{"formula": "Mn₂Bi₂O₇", "sg": "Fd3̄m", "xc": "r²SCAN+U", "largest site-resolved magnetic moment [μ_B]": 2.69, "magnetisation μ0M [T]": 0.00, "E(lowest non-FM order) − E(FM) [meV per magnetic atom]": -6}